Computed values

MoWSe4 (space group P-3m1), neutral Se-on-W antisite, 36-atom cell
functional: vdW-DF
remark: doubtful
net magnetic moment of the simulation cell (spin only): 0.403 Bohr magnetons
maximum local spin moment: 0.126 Bohr magnetons

TiSi (space group Cmmm), (100) surface plane, 5.4 Å film
functional: GGA-PBEsol
electron work function: 3.97 eV

ordered HgSe0.5Te0.5 (space group Pmc21), (010) surface plane, 7.7 Å film
functional: GGA-PBEsol
calculated energy band gap: 0.40 eV

ordered Sn0.25Ge0.125Si0.625 (space group Cm)
functional: PET-OMAD-S (machine-learned potential)
B_0: 68 GPa

ordered Zr0.5Ti0.5N (space group R-3m), (10-10) surface plane, 5.3 Å film
functional: LDA
average nearest-neighbour interatomic distance: 1.973 Å
distance between the top and bottom atomic planes of the slab: 4.176 Å
minimum nearest-neighbour distance: 1.898 Å

Ti2IrNiGe2 (space group Pmn21)
functional: GGA-PBE
B_0: 171 GPa

TlAgAl2F8 (space group I4/mmm)
functional: SevenNet-l3i5 (machine-learned potential)
remark: doubtful: the cell and its end members may not have kept one structure
energy of mixing ΔE_mix (reference states: TlAlF4 and AgAlF4, both in space group P4/mmm): 1.239 meV atom⁻¹

WC-type TaC, Mo at the Ta position, 1 in 18
functional: vdW-DF
density of states within about 0.4 eV of the Fermi energy: 0.687 states/eV per atom

W2MoS6 (space group P1), Nb at the Mo position, 1 in 4
functional: MACE-MPA-0+D3(BJ) (machine-learned potential)
energy of substitution: -0.35 eV

LaCr2BO6 (space group R32), neutral Cr-on-La antisite, 40-atom cell
functional: MS2
net magnetic moment of the simulation cell (spin only): 2.999 Bohr magnetons
maximum local spin moment: 2.694 Bohr magnetons

SnSi4C5 (space group Cm), neutral C vacancy (site 3 of 5), 30-atom cell, from the pure elements
functional: r²SCAN
remark: doubtful: it includes the strain energy of another functional's geometry
defect formation enthalpy ΔH_f: 5.09 eV

ordered PtSSe0.75Te0.25 (space group P1)
functional: rev-vdW-DF2
density of states within about 0.4 eV of the Fermi energy: 0.221 states/eV per atom

NiAs-type PtSn (space group P63/mmc), (11-20) surface, 8.2 Å film
functional: GGA-PBEsol
average nearest-neighbour interatomic distance: 2.673 Å
distance between the top and bottom atomic planes of the slab: 6.312 Å
minimum nearest-neighbour distance: 2.644 Å

Fe4Co (space group C2/m), (100) surface, 5.7 Å film
functional: GGA-PBEsol
remark: doubtful
density of states within about 0.2 eV of the Fermi energy: 0.872 states/eV per atom

NiFe, (001) film, about 9 Å thick ({110} on the underlying cubic axes), with Mn for the outermost Fe
functional: r²SCAN
electron work function: 3.91 eV

ordered Zr0.5Ti0.5Ge (space group Amm2), (010) surface plane, 3.9 Å film
functional: PET-OMAD-S (machine-learned potential)
specific surface energy: 1.75 J/m2